rev-vdW-DF2 gives the band of the antisymmetric C-H stretch of CH2 bonded to C and N (the lower in wavenumber of 2 such; one mode per cell) at the reacting site after the step Hf(NEtMe)4 → Hf(NEtMe)3* + NEtMe* on bare Si(100), with buckled dimers (p(2×2)) (1.2 nm² cell) (remark: not checked against measurements; the product may have lower forms) an out-of-plane IR intensity per cell of 14 km/mol.

rev-vdW-DF2 gives the band of the Si-O stretch of OH bonded to Si (mixed with the motion of the slab's own bonds; the higher in wavenumber of 2 such; one mode per cell) at the reacting site after the step O-H* + HfCp(NMe2)3 → O-Hf(C5H5)(NMe2)2* + HNMe2 on α-cristobalite SiO2(101) with a single-silanol density of 4.9 nm⁻² (A_cell = 1.6 nm²) (remark: not checked against measurements; the product may have lower forms) an out-of-plane IR intensity per cell of 64 km/mol.